Calculated properties

## RuPSe in P2_1/c, monoclinic
PBEsol+DMFT results
long-time d-shell moment in the paramagnet (maximum over sites): 0.000 μB
max. instantaneous d moment: 1.426 μB